Computed values

Q: What does DFT-PBEsol give for UPd2Si2 [I4/mmm]?
A: The electronic mean free path λ at T = 300 K weighted by contribution to the current is 4.1 nm and the abs((j_↑ − j_↓)/(j_↑ + j_↓)) is 0.0 %.

Task: estimate the DFT-PBEsol result for cubic Laves phase Co₂Yb.
Answer: electronic mean free path λ at T = 300 K weighted by contribution to the current 18 nm and transport spin polarization P (majority minus minority) 87 %

Q: What does DFT-PBEsol give for Gd2Mg3Ni2 [Cmmm]?
A: The electronic mean free path λ at T = 300 K weighted by contribution to the current is 7.5 nm and the abs((j_↑ − j_↓)/(j_↑ + j_↓)) is 0.0 %.

Q: What does DFT-PBEsol give for Ni2Pd [I4/mmm]?
A: The electronic mean free path λ at T = 300 K weighted by contribution to the current is 50 nm and the transport spin polarization P (majority minus minority) is 78 %.